Simulation summary

## TiNb₂N₃ (P6₃mc)
DFT (r2SCAN) results
mean atomic volume: 12.7 Å3/atom